Simulation summary

compound  symmetry  case  functional  result
mercury lead zinc telluride (HgPbZn2Te4)  C2/m  -  SG4  mean atomic volume 25.9 Å³ per atom
Cd3I3Sb  Pm  -  r²SCAN  bulk modulus K 14 GPa
vanadium disulfide  R-3m  -  rev-vdW-DF2  ΔHf -1.03 eV per atom
Ga7NP6  R3m  -  MACE-MPA-0 (machine-learned potential)  bulk modulus K 80 GPa
Be3CdSe2Te2  R3m  -  r2SCAN+rVV10  hole effective mass (harmonic mean over directions) 0.322 m₀
tin nitride  Pnma  -  r²SCAN  mean atomic volume 12.7 Å³ per atom
titanium vanadium platinum selenide (TiVPt2Se8)  P2/m  -  rVV10  magnetic moment 0.10 μB/atom
Cs2F6LiN  Fm-3m  -  HSE  electron effective mass 1.63 m₀
Sn2C7Si  Cm  -  N12  calculated energy band gap 0.00 eV
Mo3S2Te6Ti  P3m1  -  MVS  electronic DOS in a window of about ±0.4 eV centered on the Fermi energy 0.242 states/eV per atom
CrCo2Sn  Fm-3m  -  r²SCAN  magnetic moment 1.02 μB/atom
copper molybdenum fluoride (CuMoF6)  R-3  -  PET-OMat-S (machine-learned potential)  mean atomic volume 13.9 Å³ per atom
Pd-Au-Bi compound Pd5AuBi4  Immm  +0.75% shear strain between [010] and [001]  GGA-PBEsol  electronic DOS in a window of about ±0.2 eV centered on the Fermi energy 0.453 states/eV per atom; ΔE vs. the undeformed cell 0.065 meV/atom; shear stress 0.130 GPa
Cd2PbSSe2  Cm  -  LDA  hole effective mass (harmonic mean over directions) 0.772 m₀
La6In2SnGe  F222  -  HSE12  mean atomic volume 31.4 Å³ per atom
hafnium titanium nitride (HfTi4N5)  Immm  +1% uniaxial strain along [010]  GFN1-xTB (tight binding)  ΔE vs. the undeformed cell 1.171 meV/atom; uniaxial stress (tension positive) 2.955 GPa